First-principles data

HSE06+D3(BJ) predicts that C3H9ISn (P2_1/m, No. 11) has a calculated Eg^dir of 4.795 eV.

HSE06 gives FH5Rb2Sn (I4mm, No. 107) (+0.75% uniaxial strain along [100]) a photon energy at which the absorption coefficient reaches 10 μm⁻¹ of 5.561 eV, a reflectance at 589 nm of 6.127 %, a refractive index n (λ = 589 nm) of 1.658, an imaginary refractive index (589 nm) of 0.000, a refractive index n (λ = 193 nm) of 2.119 and an imaginary refractive index (193 nm) of 0.426.

SCAN+rVV10 predicts that Ag2As2S7 (C2/m, No. 12) (on the lattice of Ag2P2S7) has a density of states N(E) averaged over approximately EF ± 0.4 eV of 0.511 states/eV per atom.

GLLB-SC predicts that AlGaIn2N4 (Imm2, No. 44) (+2% biaxial strain in the (001) plane) has a calculated Eg^dir of 1.411 eV.

PBEsol+D3 predicts that CaNaP (F-43m, No. 216) has a Poisson's ratio (Voigt–Reuss–Hill average) of 0.254, a longitudinal wave velocity of the polycrystalline aggregate of 5.793 km s⁻¹, a transverse elastic wave velocity in the polycrystal of 3.329 km s⁻¹ and a Debye temperature from elastic constants of 376.8 K.

r2SCAN predicts that O11Sb2SrTa2 (Cm, No. 8) has a calculated band gap of 2.6 eV.

WC gives CsCu2P (I4_1/amd, No. 141) a V/N of 29 Å^3/atom.

r2SCAN+SOC predicts that Ir4Mg3Nb (I4/mmm, No. 139) has an enthalpy of formation of -0.5 eV/atom.

PBEsol predicts that MnPtTe (R3m, No. 160) (-0.5% uniaxial strain along [1-100]) has a magnetization M of 0.0 Bohr magnetons per atom.

PBEsol predicts that VCu2Ge (I4/mmm) has an enthalpy of formation of 0.0 eV/atom.

rev-vdW-DF2 predicts that ZrNiAs (Cmcm) (+1.6% biaxial strain in the (001) plane, other dimensions held) has a calculated band gap of 0.0 eV.

r2SCAN gives Li2CdGeSe3Te (Cm) a crystal density of 4.489 g/cc, a mean nearest-neighbour distance of 2.473 Å, a cell parameter a of 8.461 Å, a b-axis length of 8.307 Å, a lattice constant c of 7.229 Å and a β (conventional cell) of 124.9 degrees.